Calculations on Si substituting for Al at the coincidence θ-CuAl2–TaN interface (Al-terminated CuAl2(001), N-terminated WC-type TaN(0001)) (area per solute 1.08 nm², supercell with 3:15 surface cells, rotation angle 15°, in-plane strains in TaN of 0.1% and -3.7%) with r²SCAN (remark: not checked against measurements; an idealized interface, with no sites tried inside the TaN) yield an E_seg,min (from a substitutional site in bulk CuAl2, negative if bound) of -0.44 eV.